Compound; Symmetry; Theory; Bulk modulus [GPa]
AlCuMg; No. 189; HSE06; 75
PdOsP; No. 216; HSE06; 264
CuTi3N; No. 194; PET-OMat-S (machine-learned potential); 147
WTiHfC2; No. 160; PBEsol; 241
Ta3Zr3CN2; P3m1; PET-OMAD-S (machine-learned potential); 190
Mg3Pt6Co2Ni; C2/m; PBEsol; 185
ZnCd5S5Se; No. 156; PET-MAD-S 1.6 (machine-learned potential); 61
RuMoNbZr; No. 216; HSE06; 214
Pb3Si5; No. 160; MACE-MPA-0 (machine-learned potential); 59
SnTi3C; No. 221; GAM; 151
TiPdIn; Cmcm; PBEsol; 132
KCsH2I4; No. 97; PBEsol; 10
SnZr2S2Se4; No. 156; rVV10; 36
PdNiSi4; No. 123; PBEsol; 146
Hf2Mo2C3; I4/mmm; SevenNet-0 (machine-learned potential); 226
Mo7Ta; No. 229; MACE-MPA-0 (machine-learned potential); 304
In2GeCl2Br2; Immm; r2SCAN+rVV10; 27
SrBaSi8O18; No. 149; PBEsol; 139
Pb2Cd2SSe3; No. 156; SevenNet-0 (machine-learned potential); 33
PtV3N; No. 221; PET-MAD-S 1.6 (machine-learned potential); 226
Nb2NiPt3; C2; PBEsol; 260
BeCd2S2Se; Imm2; r2SCAN; 67
InScZnSSe3; No. 1; PBEsol; 29
Zn5CaO6; No. 157; PBEsol; 130